{"compound": "Sc6As5Se", "space_group": "C2/m", "method": "MACE-MPA-0 (machine-learned potential)", "bulk modulus [GPa]": 80}
{"compound": "CaYAgAl", "space_group": "F4̄3m, cubic", "method": "DFT (PBEsol)", "bulk modulus [GPa]": 57}
{"compound": "Fr₂ScAgCl₆", "space_group": "Fm3̄m, cubic", "method": "hybrid DFT (HSE06)", "bulk modulus [GPa]": 25}
{"compound": "RbAuS2", "space_group": "P4/mbm", "method": "PET-OMat-S (machine-learned potential)", "bulk modulus [GPa]": 24}
{"compound": "Hf₂Zr₂Ta₃NbSn₄", "space_group": "C2, monoclinic", "method": "PET-OMat-S (machine-learned potential)", "bulk modulus [GPa]": 129}
{"compound": "Bi3SeS3", "space_group": "P21/m", "method": "DFT (r2SCAN)", "bulk modulus [GPa]": 39}
{"compound": "Ag₂Al₂STe₃", "space_group": "C2, monoclinic", "method": "hybrid DFT (HSE06)", "bulk modulus [GPa]": 48}
{"compound": "MnCoNi₂", "space_group": "I4/mmm, tetragonal", "method": "MEAM (force field)", "bulk modulus [GPa]": 184}